We ran r2SCAN meta-GGA on LaPt2Zn4 [P42/mnm] and found that its hyperbolic spectral bandwidth Δ(ħω) is 0.00 eV and its average interband ε₂ between 800 and 2500 nm is 36.